Simulation summary

Within ωB97X-D3(BJ), the initial complex formed between RuCl2(CO)2 and SiH2Cl2 in the gas phase before the oxidative-addition step that yields Ru(SiH2Cl)Cl3(CO)2 (singlet) is found to have an interatomic distance R(Si-Cl) for the bond cleaved during the reaction of 2.07 Å, a Si–Cl Mayer BO (bond cleaved in the reaction) of 1.04, a ruthenium–silicon distance for the bond that the reaction forms of 3.15 Å, a Mayer bond index of the Ru-Si bond that the reaction creates of 0.03, a ruthenium–chlorine distance for the bond that the reaction forms of 2.58 Å and a Mayer bond index of the Ru-Cl bond that the reaction creates of 0.28.